formula  space group  system  functional  remark  highest optical phonon frequency at Γ [cm⁻¹]
monoclinic NbSc$_{4}$Te$_{4}$  C2/m, monoclinic  fixed Sc$_{4}$SbTe$_{4}$ cell  DFT-PBEsol  without LO-TO splitting  253
orthorhombic SrRa$_{2}$S$_{3}$  Immm, orthorhombic  -  DFT-r2SCAN  without LO-TO splitting  212